orthorhombic Fe₂CoB₂ [Immm], P = 10 GPa | N12 | net magnetic moment μ: 0.68 μ_B/atom
rhombohedral Ba₂CoB₂O₆ [R3̄m] | DFT-r2SCAN | net magnetic moment μ: 0.27 μ_B/atom
rhombohedral TiWCo₉Cu [R3m], under uniaxial strain of +1.5% in the [11̄00] direction, other dimensions fixed | DFT-r2SCAN (remark: doubtful) | net magnetic moment μ: 0.86 μ_B/atom
rhombohedral BaNiTe₂O₈ [R3̄] | DFT (LDA) | net magnetic moment μ: 0.17 μ_B/atom
tetragonal ordered MnAlSi₀.₇₅Ge₀.₂₅ [I4mm], spin-polarized, FM | DFT-r2SCAN | net magnetic moment μ: 0.73 μ_B/atom
tetragonal NaTbO₂ [I4₁/amd] | DFT-HSE06 | net magnetic moment μ: 1.50 μ_B/atom
monoclinic C₁₄H₂₄N₂NiO₁₅P₄ [C2/c], -1% (001) biaxial strain | DFT-r2SCAN | net magnetic moment μ: 0.03 μ_B/atom
FeSi-type CrGe, under uniaxial strain of +1.5% in the [111] direction | DFT-HSE06 | net magnetic moment μ: 1.79 μ_B/atom
tetragonal CrCo₃ [I4/mmm] | WC (remark: doubtful: the run may have ended in a false, metastable or unconverged electronic or spin state) | net magnetic moment μ: 0.00 μ_B/atom
MnPt4Zn [P4/mmm] | DFT-HSE06 (remark: not the ground state) | net magnetic moment μ: 0.78 μ_B/atom
CsCrSO6 [P312], spins up-up-down | PBEsol+U | net magnetic moment μ: 0.04 μ_B/atom
tetragonal NiBi₂O₆ [P4₂/mnm], spin-polarized, FM | DFT-r2SCAN | net magnetic moment μ: 0.22 μ_B/atom
tetragonal GdCuOSe [P4/nmm] | WC | net magnetic moment μ: 1.75 μ_B/atom
orthorhombic FeAlGe [Pnma] | AM05 | net magnetic moment μ: 0.33 μ_B/atom
trigonal Ag₃Ir₂Co₅ [P3m1] | DFT-r2SCAN | net magnetic moment μ: 1.09 μ_B/atom
tetragonal BaMn₂Pb₂ [I4/mmm] | DFT-PBEsol | net magnetic moment μ: 0.00 μ_B/atom
HgMnTe2 [P3m1], on the lattice of HgZnTe2 | LDA+SOC | net magnetic moment μ: 1.20 μ_B/atom
tetragonal NdPd₂Sn₂ [I4/mmm], under uniaxial strain of -3% in the [100] direction | HLE17 | net magnetic moment μ: 0.87 μ_B/atom
hexagonal ordered Ta₀.₅Nb₀.₅Co₂ [P6₃mc], spin-polarized, FM | DFT-r2SCAN | net magnetic moment μ: 1.22 μ_B/atom
cubic Ru₂FeAl [Fm3̄m], -0.8% (110) biaxial strain | DFT-PBEsol (remark: not the ground state) | net magnetic moment μ: 0.75 μ_B/atom
Sr3Cu2Fe2O5S2 [I4/mmm] | DFT-r2SCAN | net magnetic moment μ: 0.67 μ_B/atom
MnRuRhGa [R3m], at 12 GPa | DFT-PBEsol | net magnetic moment μ: 0.00 μ_B/atom
Fe2CoPtNi2 [P4mm] | v2-sregTM | net magnetic moment μ: 1.47 μ_B/atom
orthorhombic ordered CrSCl₀.₅I₀.₅ [Pmm2] | TM | net magnetic moment μ: 1.00 μ_B/atom